Calculations on the gas-phase dissociation WF5 → WF4 + F with r2SCAN-D4//ωB97X-D3(BJ) (remark: not checked against measurements) yield a dissociation energy at 0 K of 4.88 eV.
With r2SCAN+rVV10, we obtain for amorphous HfO2 with 6.7 OH per nm², after adsorbing 0.8 HCl per nm² (1.20 nm² cell) (remark: a rebuilt layer, which a real surface needn't reach; one patch of a glass that a learned potential made) an average Bader charge on added H atoms coordinated to 1 O of 0.67 e and a mean H-O bond length for added hydrogen bonded to 1 O of 1.050 Å.
Calculations on a supported Au_6 cluster on bare MgO(100) (lowest heaped or upright form) with r2SCAN+rVV10 yield a smallest Au-Au separation within the cluster of 2.58 Å, a shortest bond length to surface O of 2.30 Å, a Σq_Bader over the cluster atoms of -0.58 e, a net Hirshfeld spin moment of the cluster of 0.0 μB and an E<sub>adh</sub> (vs. isolated cluster at its as-adsorbed geometry, positive if bound) of 2.76 eV.
With RPBE on rescaled rev-vdW-DF2 geometries, we obtain for substitutional Br on the Ta site 3.7 Å below the N-terminated ε-TaN(10-11) surface (Br relaxes off the site) (remark: the same calculation in rev-vdW-DF2 missed its lab check on pure metals; metastable, as a structure with a displaced host atom lies over 1 eV lower) a formation energy of substitutional Br on the Ta site relative to HBr(g) − 1/2 H<sub>2</sub>(g) and Ta(s) of 9.17 eV.
Calculations on the gas-phase ion-pair dissociation e⁻ + RhBr(CO)<sub>3</sub> → Rh(CO)<sub>3</sub>⁺ + Br⁻ + e⁻ with ωB97M-V//ωB97X-D3(BJ) (remark: not checked against measurements) yield a thermochemical threshold E<sub>th</sub>(0 K) of 7.21 eV.
With hybrid DFT (HSE06), we obtain for interstitial chromium (Cr<sub>i</sub>) in cubic boron phosphide (remark: a lower state may be missing; this method missed its lab check on levels) an emission FWHM at 300 K for electron capture in charge state +1 of 0.20 eV.
Calculations on La/Nb-codoped HfO<sub>2</sub> in the antipolar Pbca phase, 6.25 cation% La and 6.25 cation% Nb (stress-free, one quasi-random Hf28La2Nb2O64 cell) with HSE06 on r2SCAN+rVV10 geometries (remark: not checked against measurements) yield a HOMO energy relative to the polar Pca2_1 phase, anion-aligned of -0.02 eV and a CBM relative to the polar Pca21 phase's CBM, anion-aligned of -0.07 eV.
Calculations on an O vacancy near the interface of monoclinic HfO<sub>2</sub>(001) on amorphous SiO<sub>2</sub> (0.6 Å into the amorphous SiO2 from interface 1, total charge 0, reaction: the O vacancy + H2 → 2 H on its cations) with HISS (remark: one path at one site in one model; a lower spin state wasn't relaxed; not checked against measurements) yield an apparent reaction barrier measured from the isolated neutral site and gaseous H<sub>2</sub> of 2.28 eV.